DFT results

Task: estimate the G0W0@r2SCAN, before the exciton result for Rb4SnCl6 [R-3c].
Answer: calculated band gap by G0W0, before the exciton 6.11 eV

Q: What does DFT-r2SCAN give for SrRh2Ge2 [I4/mmm]?
A: The volume is 19.1 Å³ per atom.